Crystal & Space group & Case & Theory & Remark & Result \\
\hline
amorphous Ga2O3 & - & Ga atom (bonded to 5 O at 1.82 to 2.23 Å), defect-free, quenched sample 1 & HSE06 on r2SCAN geometries & such values missed their lab check; a learned potential made the glass; the sign means little, as η is near 1 & C_Q(⁷¹Ga) -11.7 MHz \\
amorphous oxide of Ga and Zn in the atomic ratio 1:5 & - & O atom (bonded to 1 Ga and 2 Zn; 3.18 Å from the defect) at an O vacancy (charge 0; the missing O was bonded to 1 Ga and 3 Zn; nearest metals Zn at 1.3 Å, Zn at 1.6 Å, Zn at 1.8 Å, Ga at 2.3 Å and Zn at 3.3 Å) & HSE06 on r2SCAN geometries & such values missed their lab check; a learned potential made the glass & nuclear quadrupole coupling constant C_Q of ¹⁷O 5.55 MHz \\
lanthanum monoiodide & P6_3/mmc, No. 194 & structure optimized with r2SCAN & HSE06 + Boltzmann transport with a constant mean free path & the same calculation in r2SCAN missed its lab check; the structure isn't fully relaxed; without dispersion, so weakly bound layers or chains may lie too far apart; so anisotropic that a polycrystal's value can lie far from the mean & ordinary RH at 295 K (H ∥ a, low-field limit, negative if electron-like) -5.23 ×10⁻¹⁰ m³/C; RH (ordinary, B → 0, B ∥ c, T = 295 K, negative if electron-like) -22.4 ×10⁻¹⁰ m³/C; low-field ordinary Hall constant at 295 K, averaged over field directions (positive if hole-like) -11.0 ×10⁻¹⁰ m³/C \\
bare amorphous InGaZnO4 substrate & - & I atom (bonded to Si, and to Ga of the surface) of intact adsorbed SiH2I2, surface coverage 0.86 nm⁻² & PBEsol ΔSCF on r2SCAN+rVV10 geometries & its lab check passed, but had no case like this; one small patch, and a learned potential made the glass; at best metastable, as a reacted form is lower & iodine 3d5/2 ionisation energy referred to the adsorbate-free surface's vacuum level after calibration against a single measured line 625.49 eV \\
amorphous Ru80O20 & - & melt-quenched & DFT-PBEsol & a learned potential made the glass & DOS at EF 0.87 states/(eV atom) \\
isolated Ga atom on unsupported graphene with a divacancy whose rim has 4 C sites occupied by O & - & - & RPBE on r2SCAN+rVV10 geometries & not checked against measurements & activation energy for penetration of the sheet from the site where it lands 1.77 eV \\
gaseous ZrMeCl2⁻ & - & singlet, anion of: dichloro(methyl)zirconium & PBE0-D3(BJ)//ωB97X-D3(BJ) & a ground state's spin is unsure & singlet–triplet electronic energy gap (ET − ES) 0.01 eV \\
TiN(111) ending in a complete oxygen layer at the would-be nitrogen sites, with every third O atom bonded to H & - & reaction O-H* + MoO2Cl2 → O-MoOCl2(OH)* at a full inhibitor layer of trimethoxy(propyl)silane (bound by Si(nPr)(OMe)3 + H* → SiC5H13O2* + CH4O; 1.8 per nm²), surface cell area 1.62 nm² & optB88-vdW//r2SCAN+rVV10 & not checked against measurements & reaction energy to the adsorbed products, relative to the separated reactants -1.04 eV \\
gas-phase reaction Zr(CH2Ph)(NMe2)3 → Zr(NMe2)3 + CH2Ph & - & - & ωB97M(2)//PBE0-D3(BJ) & not checked against measurements & bond dissociation enthalpy at 298 K 284.4 kJ/mol \\
InGaZnO4 (R3m) containing 1.4×10²¹ cm⁻³ of Sb_Zn defects (11.1% of Zn sites) & - & ordered uncharged dopants in a crystal with separate gallium and zinc layers, r2SCAN-optimized lattice of the undoped material, spin-orbit effects ignored & LAK on r2SCAN geometries & not checked against measurements & rms electron–defect scattering matrix element of the dopant multiplied by supercell volume Ω, for q = 0.73 Å⁻¹ at 1.51 eV from the conduction band edge 150 eV Å³ \\
diffusion of the interstitial C along the Σ5 (210)[001] symmetric tilt grain boundary in CsCl-type NiAl & - & - & DFT (r2SCAN) & not checked against measurements & barrier height for diffusive migration along [001] 1.20 eV; barrier height for diffusive migration along [1-20] 1.26 eV; excess migration barrier over bulk for the easiest direction 0.77 eV; migration barrier in the easiest direction minus the bulk's, plus the segregation energy -1.20 eV \\
α-molybdenum ditelluride & - & Al substituting for Mo (AlMo) & r2SCAN+rVV10 with HSE06 band edges & a charge may not be stable; such peaks were too low in GaN; this method missed its lab check on levels & Eem (radiative e⁻ capture, initial charge 0) 0.52 eV \\
clean Ru(0001) surface & - & reaction HfCpCl3 → Hf(C5H5)Cl2* + Cl* (HfCpCl3 = trichloro(cyclopentadienyl)hafnium) at a full inhibitor layer of acetylacetone (enol) (bound by Hacac → C5H7O2* + ½ H2; 2.5 per nm²), less one molecule per cell,, 1.57 nm² surface unit cell, gas-phase pressure of 10 Pa & transition-state theory on rev-vdW-DF2//r2SCAN+rVV10 & not checked against measurements; an unconfirmed saddle; the inhibitors move aside, over an unknown barrier; the product can fall back, so it assumes a further step that takes 1 s; with estimated vibrations & log10(r_net / s⁻¹) per site at 150 °C, competing reactions neglected 3.9; log10(r_net / s⁻¹) per site at 250 °C, competing reactions neglected 0.6; log10(r_net / s⁻¹) per site at 350 °C, competing reactions neglected -1.8 \\
tetragonal (P42/nmc) HfO2 co-doped with La on 12.5% and Ge on 6.25% of the cation sites, with compensating vacancies on 3.12% of the O sites & - & fully relaxed, single Hf26La4Ge2O62 SQS & r2SCAN+rVV10 & this method missed its lab check; the tetragonal cell is distorted, and is tetragonal only on average & tr(ε^S)/3 (static, relative) 27.0; lowest principal clamped static permittivity ε^S 22.5; intermediate principal value of the clamped static dielectric tensor 25.1; largest eigenvalue of the static dielectric tensor at fixed strain 33.3 \\
a (001) superlattice of rutile TiO2 and SiO2 & - & 3 and 1 cation planes in turn, stress-free, space group Amm2, the ideal rutile cell's axes a ≤ b & DFT (LDA) & the same calculation in r2SCAN+rVV10 missed its lab check; the cell is polar, so this may be a frozen ferroelectric's response; undoped rutile TiO2 comes out much too soft & soft-mode wavenumber along a 186 cm⁻¹; soft-mode frequency along the b axis 186 cm⁻¹; frequency of the c-polarised soft phonon 149 cm⁻¹; soft-mode fraction of the ionic dielectric tensor component ε_ion,aa 0.30; b-axis soft-mode contribution normalized to the b-axis ionic dielectric constant 0.30; soft-mode fraction of the ionic dielectric tensor component ε_ion,cc 0.60 \\
ZrCl4 adsorbed on Si0.5Ge0.5(100)-(2×1), with one H on each dimer atom & - & coverage 0.82 per nm², intact & RPA+rSE@PBEsol//r2SCAN+rVV10 & not checked against measurements; one random arrangement of the alloy & energy of adsorption, negative when adsorption is favorable -0.63 eV \\
two-atom system of uncharged H and Ru in free space & - & lowest-energy state found, with respect to the isolated atoms & scalar-relativistic Hartree-Fock & not checked against measurements & pair interaction energy at an interatomic distance of 1.2 Å 1.287 eV; pair interaction energy at an interatomic distance of 1.3 Å 0.100 eV \\
gas-phase reaction AlH2(OtBu) → AlH2(OH) + Me2C=CH2 & - & - & ωB97M(2)//PBE0-D3(BJ) & not checked against measurements & ΔH^‡(298 K), single step 249.8 kJ/mol \\
SiO2(101) surface (α-cristobalite) bearing 4.9 OH/nm² as single silanols & - & reaction O-HfCl2(OH)* + H2O → O-HfCl(OH)2* + HCl (co-reactant's ligand exchange; following O-H* + HfCl4 → O-HfCl3* + HCl and then O-HfCl3* + H2O → O-HfCl2(OH)* + HCl; the grafted Hf is bonded to one O and one OH of the surface), 1.63 nm² supercell & transition-state theory on ωB97M-V//r2SCAN+rVV10 & r2SCAN+rVV10 missed its lab check on barriers; the products lie above the transition state & log10 k (s⁻¹) for barrier crossing from the adsorbed state, 300 °C 6.1; log10 k (s⁻¹) for barrier crossing from the adsorbed state, 400 °C 7.3 \\
gas-phase dissociative ionization e⁻ + ZnMe(OtBu) → Zn(OtBu) + CH3⁺ + 2 e⁻ & - & - & r2SCAN-D4//ωB97X-D3(BJ) & not checked against measurements & minimum energy thermochemically required for the reaction at 0 K 13.15 eV \\
reaction Ir(EtCp)(CO)* → Ir(CO)* + (EtCp)* on Ir(111) & - & - & rev-vdW-DF2 & this method puts whole depositions too far uphill & reaction energy E_rxn, non-interacting separate adsorbates 0.31 eV \\
wurtzite AlN alloyed with Sr and Hf at 4.17% and 4.17% of the cation sites, respectively & - & unstressed single-domain crystal, disorder represented by a single Al44Sr2Hf2N48 quasirandom cell & DFT (LDA) & not checked against measurements & C11 347 GPa; C12 142 GPa; C13 119 GPa; C33 317 GPa; C44 102 GPa \\
germanium & Fd-3m, No. 227 & H interstitial at the 30° Shockley partial dislocation, Burgers vector 1/6⟨112⟩, line along ⟨110⟩, glide plane (111), core structure: glide set, with its core atoms paired along the line, one defect per 16.1 Å of line & DFT (r2SCAN) & - & shortest interatomic distance to H at the core in charge state -1 1.56 Å; q_Löwdin(H) at the dislocation core, defect charge q = -1 -0.08 e; distance of the lowest-energy site from the dislocation core centre, charge state -1 1.0 Å; excess Voronoi volume, in the undecorated dislocation core, of the lowest-energy site for defect charge -1 3.9 % \\
the reaction C2H2* → 2 CH* on Al/Sc-terminated Al3Sc(111) & - & - & rev-vdW-DF2 & not checked against measurements & reaction energy E_rxn, non-interacting separate adsorbates 0.45 eV \\
otherwise H-passivated Si(110) surface & - & reaction GeH3CH3(g) → GeH2CH3* + H* (dissociative adsorption) at two bonded surface atoms (bare Si and bare Si), 1.25 nm² supercell & r2SCAN+rVV10 & - & zero-point correction to Ea from the adsorbed state -0.02 eV; zero-point correction to ETS, with the separated reactants as the zero of energy 0.01 eV; zero-point energy correction to the adsorption energy before reaction 0.03 eV; zero-point energy correction to the reaction energy from the separated reactants to the product 0.07 eV \\
aqueous complexation of [Cu(H2O)4]⁺ by C3H2O4²⁻ yielding [Cu(C3H2O4)(H2O)2]⁻ + 2 H2O & - & ligand, in any protonation state: malonate & PBE0-D3(BJ)/SMD//B3LYP-D4 with no outer waters & the same calculation in ωB97M-V/SMD missed its lab check; the method's mean absolute error on like measurements is 8.8 log units & decadic logarithm of the complexation constant at 25 °C 7.7 \\
V_O plus 2 N replacing 2 neighboring O, near the a-Al2O3/a-InGaZnO4 heterointerface & - & d_int = 0.4 Å (in a-Al2O3, from interface #2) & TASK & one site in one model; a metastable level in HSE06; the defect moves or rebonds away from this site; includes a wider rearrangement of the stack; the same calculation in HSE06 missed its lab check & (+1/0) charge transition level above the VBM of amorphous InGaZnO4 1.81 eV \\
molecularly adsorbed ethylbenzene layer on molybdenum (110) & - & 1.75 nm² cell, PhEt: ethylbenzene & rev-vdW-DF2 & not checked against measurements & mean adsorption energy per adsorbate at 0.6 per nm² (negative values mean binding) -2.73 eV; mean adsorption energy per adsorbate at 1.1 per nm² (negative values mean binding) -2.69 eV; mean adsorption energy per adsorbate at 1.7 per nm² (negative values mean binding) -2.63 eV; mean adsorption energy per adsorbate at 2.3 per nm² (negative values mean binding) -2.51 eV \\
fluorite calcium fluoride & - & H substituting for F (HF), using elemental reference phases for the atomic chemical potentials & r2SCAN with HSE06 band edges & not checked against measurements & defect formation energy with EF halfway between the VBM and CBM 5.42 eV; equilibrium charge state for a mid-gap Fermi level 0.00 e \\
gas-phase reaction In(iPr)Cl2 → InCl2 + iPr & - & - & r2SCAN-D4//PBE0-D3(BJ) & not checked against measurements & bond dissociation enthalpy at 298 K 198.9 kJ/mol \\
HfSi & Pnma & randomly placed Hf vacancies, 6.2 per 100 lattice sites, or 12% of the Hf sites & DFT-PBEsol & - & typical nearest-neighbour Hf–Hf separation 3.29 Å; typical interatomic distance from hafnium to the closest silicon atom 2.67 Å; typical nearest-neighbour Si–Si separation 2.41 Å \\
HNMe2 adsorbed on fluorinated monoclinic ZrO2(-111), with 18.0 F per nm² & - & 0.75 intact molecules per nm² & HSE06-D3//r2SCAN+rVV10 & not checked against measurements; the surface is metastable, as it has a lower form; a bond of the surface opens & energy of adsorption, negative when adsorption is favorable -1.40 eV \\